Q: What does hybrid DFT (HSE06) give for Ca2GaRhO5 (space group Cmc21)?
A: The calculated energy gap is 3.3 eV.

Q: What does hybrid DFT (HSE06) give for type-II clathrate Si?
A: The calculated energy gap is 2.0 eV.
In the lab, Si (phase not stated) shows a band gap of 1.12 eV (near room temperature).